Computed values

Q: What does ωB97M-V/C-PCM//B3LYP-D4 give for the aqueous cleavage of the Si-O bond of Si(OSiH3)(OH)F-OSiH3 (a cluster model of SiO2) by water (3 further explicit waters, in pure water, associative path) (remark: this method missed its lab check)?
A: The ΔG of the product complex vs. separated reactants (25 °C) is 25.3 kJ mol⁻¹.

Task: estimate the r²SCAN-D4/SMD//B3LYP-D4 result for Si-C bond breaking by NH2O⁻ in the water-solvated Si(OSiH3)3-CH3 cluster model of a low-permittivity organosilicate (associative pathway, 3 additional explicit waters, etchant concentration 1 mol/L) (remark: this method missed its lab check).
Answer: ΔG of the product complex vs. separated reactants (25 °C) -89.0 kJ mol⁻¹

Q: What does r²SCAN-D4/SMD//B3LYP-D4 give for the aqueous cleavage of the Hf-O bond of Hf(OH)3-OAl(OH)2(H2O) (a cluster model of doped or mixed HfO2) by HF2⁻ (1 M etchant, 3 more waters treated explicitly, bond from the metal to the incoming group forms first) (remark: this method missed its lab check; includes the metal's uptake of water; the metal may hold too few waters; forms with a further bridge, which can be much lower, were left out)?
A: The ΔG of the product complex vs. separated reactants (25 °C) is -132.4 kJ mol⁻¹.

Q: What does LC-ωPBE-D3(BJ)/SMD//B3LYP-D4 give for the aqueous cleavage of the Si-O bond of Si(OH)3-OSi(OH)3 (a cluster model of SiO2) by acetic acid (3 further explicit waters, etchant at 1 mol/L, associative path) (remark: this method missed its lab check)?
A: The ΔG of the product complex vs. separated reactants (25 °C) is 45.6 kJ mol⁻¹.